r2SCAN run on YNi2Si in Pnma, no. 62, (100) surface, top layer Y, then Si finished: workfunction = 2.84 eV
HSE06 run on hafnon (HfSiO4), H(i)-F(O) associate finished: metastable (+2/+1) thermodynamic transition level above the valence band edge = 5.74 eV, metastable (+2/+1) thermodynamic transition level below the conduction band edge = 1.50 eV, metastable (+1/0) thermodynamic transition level above the valence band edge = 2.13 eV, metastable (+1/0) thermodynamic transition level below the conduction band edge = 5.11 eV, metastable (0/-1) thermodynamic transition level above the valence band edge = 6.79 eV, metastable (0/-1) thermodynamic transition level below the conduction band edge = 0.45 eV
r2SCAN run on V0.5Nb0.5B in Cmcm, no. 63, random alloy finished: alloy formation energy relative to the end members = 67.4 meV atom⁻¹, symmetric Margules parameter W = 0.540 eV per shared site, mass per unit volume = 6.68 g/cm^3, unit-cell volume increase over the Vegard value = 1.3 %
r²SCAN+rVV10 run on Ba2YInTe5 in Cmc21, no. 36, (100) surface, top layer Ba2YInTe5, then Ba2YInTe5 finished: surface energy = 0.72 J m⁻²